DFT results

## hexagonal CO₂ (space group #180), pressure: 6 GPa
mBJ results
calculated smallest direct gap: 8.332 eV

## SiGe3N4O2 (space group P1), +1.6% uniaxial strain along [010]
GW (G₀W₀@PBEsol) results
calculated smallest direct gap: 4.955 eV

## tetragonal BaPt₂S₃ (space group #92)
HSE06@PBE results
calculated smallest direct gap: 2.316 eV

## monoclinic GaAl₂BAs₄ (space group #8)
HSE06@PBE results
calculated smallest direct gap: 0.867 eV